Calculated properties

1. In3Sn2PbSb3 (indium tin lead antimonide) in R3: MACE-MPA-0 (machine-learned potential) transverse speed of sound in a polycrystal 1.289 km/s, elastic Debye temperature 137.2 K
2. Mg3RhGa2 intermetallic in Immm: GGA-PBEsol lowest optical phonon at the zone centre (negative if imaginary) 74.72 cm⁻¹
3. CdTiTeO6 in P312: MACE-MPA-0 (machine-learned potential) (remark: without LO-TO splitting) highest zone-center phonon frequency 666 cm-1
4. Ti4Bi2Sb5As in Amm2, +1.2% equibiaxial strain in (010): HSE06 density of states within about 0.4 eV of the Fermi level 0.277 states/eV per atom, energy relative to the unstrained cell 3.644 meV/atom, mean in-plane stress, positive in tension 2.275 GPa